strontium tantalum oxide (Sr4Ta6O19) [I23] (gap: HSE06, wavelength: 589, thickness: 500) was studied in r2SCAN with independent particles and HSE06's gap, where absorption reaches 1 per μm (remark: 0.74 eV above the gap), where its absorption onset (α = 1 μm⁻¹) equals 4.54 eV.
α-strontium phosphate (gap: HSE06, wavelength: 589, thickness: 500) was studied in r2SCAN with independent particles and HSE06's gap, where absorption reaches 1 per μm (remark: by direct transitions alone, 0.41 eV above the indirect gap), where its absorption onset (α = 1 μm⁻¹) equals 7.85 eV.
Within r2SCAN with independent particles and HSE06's gap, where absorption reaches 1 per μm, Sb4Se3S3 [Pmc2_1] (remark: by direct transitions alone, 0.08 eV above the indirect gap) is found to have an absorption onset (α = 1 μm⁻¹) of 1.48 eV.
manganese indium fluoride (MnIn2F6) [Imma] was studied in r2SCAN+rVV10 with independent particles and HSE06's gap, where absorption reaches 1 per μm, where its absorption onset (α = 1 μm⁻¹) equals 3.55 eV.
baddeleyite-type hafnium oxide (gap: HSE06, wavelength: 589, thickness: 500) was studied in r2SCAN with independent particles and HSE06's gap, where absorption reaches 1 per μm (remark: by direct transitions alone, 0.09 eV above the indirect gap), where its absorption onset (α = 1 μm⁻¹) equals 5.78 eV.
Within r2SCAN with independent particles and HSE06's gap, where absorption reaches 1 per μm, alpha-cesium monoantimonide [P2_12_12_1] is found to have an absorption onset (α = 1 μm⁻¹) of 1.15 eV.
chromium tantalum oxide (CrTa2O6) [P2_1/c] (gap: HSE06, wavelength: 193, thickness: 500) was studied in r2SCAN+U with independent particles and HSE06's gap, where absorption reaches 1 per μm (remark: by direct transitions alone, 0.20 eV above the indirect gap), where its absorption onset (α = 1 μm⁻¹) equals 1.59 eV.
calcite-type indium borate was studied in r2SCAN+rVV10 with independent particles and HSE06's gap, where absorption reaches 1 per μm (remark: by direct transitions alone, 0.52 eV above the indirect gap), where its absorption onset (α = 1 μm⁻¹) equals 5.31 eV.